Simulation summary

Task: estimate the optB88-vdW//rev-vdW-DF2 result for CH3NH(ads) → CH2NH(ads) + H(ads) on CoSi(100) with mixed Co/Si termination (remark: not checked against measurements).
Answer: reaction energy (each species adsorbed separately) 0.40 eV